Computed values

H-covered Si0.5Ge0.5(100) surface (2×1, 1 H on each dimer atom), etch step (*Si)2Ge(OH)2 + H2O(g) + H2O(g) → (*Si)Ge(OH)3 + *SiH + H2O(g) (H2O breaking the Ge-Si back bond, with a second H2O as the proton's relay; once the site has reacted with 1 H2O), site: Ge, initial bonds: O 1.79 Å, O 1.81 Å, Si 2.40 Å, Si 2.41 Å, bond broken: 2.40 Å, cell area: 1.22 nm² by r²SCAN+rVV10 (remark: not checked against measurements; one random arrangement of the alloy) -> simultaneous adsorption energy of both reactant molecules (below zero when bound) -1.12 eV, net energy change from isolated reactants to isolated products 0.02 eV, ΔE on going from isolated reactants to isolated products at the preferred site among those tested -0.06 eV, reaction energy from separated reactants to adsorbed products -0.48 eV, energy required to desorb the volatile reaction product 0.50 eV
α-cristobalite SiO2(101) with single silanols (one OH per surface Si) at 4.9 per nm², reaction O-SiPh(OMe)2* + H2O + H2O → O-SiPh(OH)(OMe)* + MeOH + H2O (co-reactant's ligand exchange; following O-H* + SiPh(OMe)3 → O-SiPh(OMe)2* + MeOH; the grafted Si is bonded to one O of the surface), surface supercell of 1.63 nm² by ωB97M-V//r²SCAN+rVV10 (remark: not checked against measurements) -> energy of co-adsorbing both molecules ahead of reaction (negative when bound) -1.26 eV, E(separated products) − E(separated reactants) 0.08 eV, best-site reaction energy including product desorption, from separated reactants to separated products (best of the sites found) -0.03 eV, reaction energy from separated reactants to adsorbed products, before desorption -1.02 eV, desorption energy E_des of both volatile products 1.10 eV
(0001) face of beta-Si3N4 carrying 6.0 OH and 6.0 NH groups per square nanometer, etch step (*N)SiF3 + HF(g) + NH3(g) → *NH + NH3(g) + SiF4(g) (HF breaking the last Si-N back bond, with NH3 as the proton's relay; once the site has reacted with 2 HF), in-plane cell area of 1.50 nm² by HSE06-D3(BJ)//r²SCAN+rVV10 with a ωB97M-V cluster correction (remark: not checked against measurements; a lower adsorbed state, with the proton already passed, may exist; a proton is already shared or passed in the adsorbed state; the surface is metastable, as it has a lower form) -> simultaneous adsorption energy of both reactant molecules (below zero when bound) -1.42 eV
Si(100)-(2×1) slab fully H-capped at the dimers, one H per dimer atom, etch step (*O)(*Si)(*SiH)SiF + HF(g) + H2O(g) → (*O)(*Si)SiF2 + *SiH2 + H2O(g) (HF breaking the Si-Si dimer bond, with H2O as the proton's relay; O inserted in one of its back bonds), cell area 1.18 nm² by r²SCAN+rVV10 (remark: not checked against measurements) -> joint adsorption energy of both molecules prior to reaction, with negative values for bound states -0.95 eV, energy of reaction between the separated reactants and the separated products -1.94 eV, reaction energy from the separated reactants to the adsorbed products, before desorption -2.17 eV, reaction energy of the product desorption step 0.24 eV
H-Ge(100) surface (2×1, 1 H on each dimer atom), etch step (*Ge)2(*GeH)GeF + HF(g) + H2O(g) → (*Ge)(*GeH)GeF2 + *GeH + H2O(g) (HF breaking the Ge-Ge back bond, with H2O as the proton's relay), in-plane cell area of 1.28 nm² by rev-vdW-DF2//r²SCAN+rVV10 (remark: not checked against measurements) -> simultaneous adsorption energy of both reactant molecules (below zero when bound) -1.02 eV, net energy change from isolated reactants to isolated products 0.08 eV, reaction energy from separated reactants to adsorbed products -0.36 eV, energy required to desorb the volatile reaction product 0.44 eV